Simulation summary

Q: What does LAK on r²SCAN geometries give for an O atom (neighbours Ga at 1.86 Å (which has 4 O), Ga at 1.98 Å (5 O), In at 2.23 Å (5 O), In at 2.26 Å (5 O); 2.31 Å from the defect) at an O vacancy holding one H (charge +1; as H on metal; the missing O was bonded to 3 In; nearest metals In at 1.9 Å, In at 2.2 Å, In at 2.3 Å, Ga at 2.9 Å and Ga at 3.5 Å) in a-InGaZnO4 (cooling rate 3 K/ps) (remark: such values missed their lab check; a learned potential made the glass)?
A: The quadrupole coupling C_Q of ¹⁷O is -1.74 MHz and the field-gradient asymmetry η is 0.44.